Computed values

| compound | theory | remark | result |
|---|---|---|---|
| aluminum nitride (10$\bar{1}$0)/aluminum tetraoxycarbide (110) stack | r²SCAN+rVV10 | - | work of separation 1.70 J/m²; shortest distance across 1.85 Å; interface dipole -0.573 eV |
| ScNi$_2$(111)/ruthenium(0001) stack | r²SCAN+rVV10 | - | work of separation 4.89 J/m²; shortest distance across 2.49 Å; contact potential -0.280 eV |
| gadolinium vanadate (110)/barium carbonate (100) stack | r²SCAN+rVV10 | - | work of separation 0.745 J/m²; shortest distance across 2.32 Å; interface dipole 1.42 eV |
| P42/mnm TiO2(110) on Imma Ca3GeO(110) | r²SCAN+rVV10 | - | work of separation 2.18 J/m²; shortest distance across 1.85 Å; interface dipole 1.37 eV |
| copper aluminum diselenide (110)/tin monoxide (001) stack | r²SCAN+rVV10 | - | work of separation 0.405 J/m²; shortest distance across 2.57 Å; interface dipole 1.02 eV |
| VTc(100)/aluminum tetraoxycarbide (010) stack | r²SCAN+rVV10 | this method failed a lab check: work of separation | work of separation 2.02 J/m² |
| lithium iodide (110)/magnesium pyrovanadate (001) stack | r²SCAN+rVV10 | - | work of separation 0.467 J/m²; shortest distance across 1.92 Å; interface dipole 0.747 eV |
| zirconium(0001)/iron platinum (001) stack, lattice match 2 | r²SCAN+rVV10 | - | work of separation 5.33 J/m²; shortest distance across 2.68 Å; contact potential -0.788 eV |